PBEsol predicts that monoclinic PdNi₃GeSi₃ (space group Pm, no. 6) has a ΔHf of -0.5 eV atom⁻¹.
PBE predicts that rhombohedral Sn₂CGe (space group R3m, no. 160) has a ΔHf of 0.6 eV atom⁻¹.
r²SCAN gives IrInP (space group F-43m) a ΔHf of 0.0 eV atom⁻¹.
PBE gives SrGeCO (space group P3m1) (remark: doubtful: it includes the strain energy of another functional's geometry) a ΔHf of 0.1 eV atom⁻¹.
PBE predicts that rhombohedral Sc₂Fe₁₇C₃ (space group R3̄m, no. 166) (remark: doubtful: it includes the strain energy of another functional's geometry) has a ΔHf of 0.0 eV atom⁻¹.
LDA gives tetragonal In₆AlP₇ (space group I4̄m2, no. 119) a ΔHf of -0.3 eV atom⁻¹.
PBEsol predicts that Ge2Bi2S5 (space group Cm) has a ΔHf of -0.3 eV atom⁻¹.
MACE-MPA-0 (machine-learned potential) gives monoclinic Mg₂SnSiO₆ (space group Cc, no. 9) a ΔHf of -2.5 eV atom⁻¹.
PBEsol+D3(BJ) gives NaTl-type LiCd (space group Fd-3m) a ΔHf of -0.3 eV atom⁻¹.
PBE+U gives cubic Fe₃Bi₄O₆F₆ (space group I4̄3m, no. 217) a ΔHf of -2.1 eV atom⁻¹.
MACE-MPA-0 (machine-learned potential) predicts that monoclinic CDA (space group P2₁, no. 4) has a ΔHf of -1.5 eV atom⁻¹.
PET-OMat-S (machine-learned potential) predicts that cubic Ta₃SiGe₄ (space group P4̄3m, no. 215) has a ΔHf of 0.9 eV atom⁻¹.
PBE+D3(BJ) predicts that cubic cesium thallium trichloride (space group Pm3̄m, no. 221) has a ΔHf of -1.4 eV atom⁻¹.
r²SCAN gives tetragonal Sr₂TiZrO₆ (space group P4/mmm, no. 123) a ΔHf of -3.5 eV atom⁻¹.
LDA predicts that tetragonal ZnScGaC₂ (space group P4̄m2, no. 115) has a ΔHf of 0.5 eV atom⁻¹.
PET-OMat-S (machine-learned potential) predicts that SnGe3 (space group I-42d) has a ΔHf of 0.0 eV atom⁻¹.
MACE-MPA-0 (machine-learned potential) gives Pb2Ga (space group I4/mmm) a ΔHf of 0.0 eV atom⁻¹.
LDA gives WSTe (space group P63mc) a ΔHf of -0.5 eV atom⁻¹.
LDA predicts that hexagonal TaW₂PtSe₈ (space group P6̄m2, no. 187) (remark: doubtful: it includes the strain energy of another functional's geometry) has a ΔHf of -0.5 eV atom⁻¹.
MACE-MPA-0 (machine-learned potential) gives MnNiAs2 (space group P-3m1) (remark: not the ground state; doubtful: it relaxed to a cell whose proportions differ from the given one's by over 8%) a ΔHf of -0.3 eV atom⁻¹.
MS2 gives rock-salt silver(I) iodide a ΔHf of -0.2 eV atom⁻¹. As measured, AgI (phase not stated) has a formation enthalpy of -62 kJ/mol (298 K).
PBEsol predicts that Mg2HfNbO6 (space group P4/mmm) has a ΔHf of -2.4 eV atom⁻¹.
PBE predicts that cubic germanium monosulfide (space group Fm3̄m, no. 225) has a ΔHf of -0.3 eV atom⁻¹. Experiment gives GeS (Pnma) a formation enthalpy of -69 kJ/mol (298 K).
r²SCAN predicts that trigonal Tl₂LiFeF₆ (space group P3̄m1, no. 164) (remark: doubtful: it includes the strain energy of another functional's geometry) has a ΔHf of -2.5 eV atom⁻¹.